Computed values

[PBEsol on r2SCAN+rVV10 geometries] BaZrO3 perovskite with 2 Er on Zr sites and 1 oxygen vacancy per 8 f.u., lowest arrangement found, stress-free, space group Pmm2, pseudocubic axes a ≤ b ≤ c (remark: not checked against measurements): average barium Born charge along a = 2.78 e, average Born dynamical charge of Ba along b = 2.64 e, avg. Ba Born effective charge (BEC, cc component) = 2.72 e, average zirconium Born charge along a = 6.02 e, average Born dynamical charge of Zr along b = 5.78 e, avg. Zr Born effective charge (BEC, cc component) = 5.78 e